Relaxed structures from a DFT study of the gas-phase abstraction ScCp2Cl + CH3 → ScCp2 + CH3Cl

They can include metastable forms and fragments. Learned potentials proposed many of the starting structures.

A free molecule (10 C, 10 H and 1 Sc atoms, doublet), relaxed in ωB97X-D3(BJ):
21
pbc="F F F"
Sc 0.027 0.031 0.084
C 1.307 -2.01 -0.191
H 0.817 -2.983 -0.133
C 1.544 -1.265 -1.377
H 1.24 -1.552 -2.385
C 2.237 -0.082 -1.025
H 2.56 0.7 -1.715
C 2.435 -0.085 0.381
H 2.966 0.677 0.954
C 1.86 -1.281 0.903
H 1.893 -1.609 1.943
C -2.367 -0.071 0.694
H -2.807 -0.988 1.089
C -1.747 0.953 1.459
H -1.66 0.975 2.546
C -1.307 1.968 0.558
H -0.838 2.914 0.835
C -1.659 1.559 -0.762
H -1.485 2.125 -1.678
C -2.313 0.302 -0.671
H -2.702 -0.28 -1.509

The reactants' complex (11 C, 1 Cl, 13 H and 1 Sc atoms, doublet), relaxed in ωB97X-D3(BJ):
26
pbc="F F F"
Sc 0.123 0.144 -0.431
C 0.933 -1.683 1.009
H 0.915 -1.559 2.091
C 1.994 -1.318 0.141
H 2.941 -0.866 0.439
C 1.611 -1.652 -1.182
H 2.19 -1.469 -2.087
C 0.312 -2.207 -1.136
H -0.27 -2.526 -2.001
C -0.108 -2.226 0.22
H -1.06 -2.605 0.594
C 0.958 1.395 1.514
H 1.692 0.924 2.166
C 1.245 2.167 0.36
H 2.238 2.396 -0.029
C 0.014 2.601 -0.195
H -0.105 3.192 -1.101
C -1.029 2.073 0.595
H -2.095 2.228 0.427
C -0.447 1.315 1.649
H -0.986 0.783 2.435
Cl -0.197 0.657 -2.735
C -2.639 -0.427 -0.675
H -2.548 -1.341 -1.265
H -2.847 0.507 -1.2
H -2.834 -0.501 0.399
